{"compound": "ordered CdS0.8Se0.2", "space_group": "Cm, monoclinic", "method": "vdW-DF3-opt2", "remark": "doubtful: it includes the strain energy of another functional's geometry", "formation energy from the elements [eV/atom]": -0.67}
{"compound": "ordered AgGaS0.5Se1.5", "space_group": "C2, monoclinic", "system": "(001) in-plane biaxial strain of -0.8%", "method": "DD-r²SCANH", "computed band-gap energy [eV]": 1.83}